DFT results

According to rVV10, CoFeO3 (R3c, no. 161) (remark: doubtful: it includes the strain energy of another functional's geometry) has a formation enthalpy of -1.31 eV atom⁻¹.